DFT results

Compound & Symmetry & Case & Functional & Result \\
\hline
Bi2Se2Te & - & two-dimensional crystal, both in-plane lattice constants changed by -0.8% & LDA & mean nearest-neighbour distance 2.904 Å; height difference Δz between the highest and lowest atoms 7.281 Å; shortest Se–neighbor distance in the first coordination shell 2.833 Å; largest Se–ligand distance in the first coordination shell 2.833 Å \\
KGeAsCl2 & P-6m2 & at 1.5 GPa & PBE & lattice parameter a 4.361 Å; c lattice constant 8.679 Å; ρ 2.992 g/cm3; mean nearest-neighbour distance 2.650 Å \\
sulvanite-type Cu3NbS4 & - & under uniaxial strain of -1% in the [001] direction & HSEsol & theoretical band-gap energy 2.62 eV \\
orthorhombic hafnium nickel silicide Hf3Ni2Si3 & #63 & - & AM05 & DOS within ~0.4 eV of EF 0.492 states/eV per atom \\
rhombohedral intermetallic Fe3GaBi & #166 & biaxially strained by -1.6% in the (0001) plane & PBE & lattice parameter a 5.278 Å; c lattice constant 18.79 Å; ρ 9.806 g/cm3; mean nearest-neighbour distance 2.569 Å; shortest Bi–neighbor distance in the first coordination shell 2.681 Å; largest Bi–ligand distance in the first coordination shell 3.475 Å \\
MnNbP2 & P-3m1 & at 4.5 GPa & rSCAN & magnetic moment per atom 0.56 μB/atom \\
HgZnSe2 & P63mc & - & r2SCAN & lowest zone-center optical phonon frequency (negative if imaginary) 22.08 1/cm \\
Si2As3PO14 & P1 & - & RPBE & direction-averaged hole mass mh (harmonic mean) 2.439 m0 \\